First-principles data

Formula	Space group	System	Method	Remark	Result	measured
Sn4SSe3	P4/mmm	-	PET-OMAD-S (machine-learned potential)	-	E_form -0.44 eV/atom	-
SrZrO3	R3m	cell parameters taken from SrTiO3	PBE	-	mean nearest-neighbour (NN) spacing 2.088 Å; average Zr-site bond length (6 nearest neighbors) 1.981 Å	-
KNa2Fe2F7	I4/mmm	-	PBE+U	-	V/N 14.5 Å^3/atom	-
LiBSiO4	I-4	-	PBEsol	-	static dielectric constant κ 6.1	-
SiC	I-4m2	(001) in-plane biaxial strain of -1%	PBEsol	-	lattice parameter a 2.930 Å; c 24.27 Å; ρ_calc 3.196 g/cc; mean nearest-neighbour (NN) spacing 1.806 Å; shortest C nearest-neighbour distance 1.700 Å; longest center-to-vertex distance in the C coordination polyhedron 1.868 Å	unstrained SiC (α, P63mc): density = 3.15 g/cm³ (single crystal, whisker)
ScTaInC	P-6m2	-	r2SCAN	-	mean density of states in a window of roughly ±0.2 eV centred on EF 0.267 states/eV per atom	-
Al3PAs2	I-4m2	+2.25% uniaxial deformation along [100]	PBE+D3(BJ)	-	strain energy 3.872 meV atom⁻¹; stress along the uniaxial loading direction (positive for tension) 2.486 GPa	-
ordered AlAs0.5Sb0.5	R3m	-	PBEsol+D3(BJ)	-	V/N 25.7 Å^3/atom	-
SnZnTe2	-	2D form	PBE	-	calculated band gap 1.13 eV	-
Pb2Zn3S4Se	R3m	-	PBEsol	-	calculated direct band gap 0.983 eV	-
L11 NiCu	R-3m	-	PBEsol	-	ρ_calc 9.421 g/cc; mean nearest-neighbour (NN) spacing 2.474 Å; lattice parameter a 2.474 Å; c 12.20 Å; average Ni-site bond length (12 nearest neighbors) 2.479 Å	-
Hf6AlSiC4	P-6m2	-	LDA	-	mean density of states in a window of roughly ±0.4 eV centred on EF 0.257 states/eV per atom	-
Fe4Cu13Si4	F-43m	-	PBE	-	E_form 0.12 eV/atom	-
CaSnZr2O6	P4/mmm	-	PW91	doubtful	hole effective mass mh* harmonically averaged over directions 1.562 m_0	-
Mo4S3Se2Te3	Pm	-	PBE+D3(BJ)	-	lattice parameter a 5.684 Å; cell length b 3.309 Å; c 13.07 Å; ρ_calc 6.902 g/cc; mean nearest-neighbour (NN) spacing 2.494 Å; lattice angle β of the conventional cell 92.47 degrees	-
wurtzite ZnS	P63mc	uniaxial strain ∥ [11-20]: -3%, transverse dimensions constant	PBEsol	-	calculated band gap 2.16 eV	unstrained ZnS (2H, P63mc): band gap = 3.91 eV (2 K, gap at Gamma)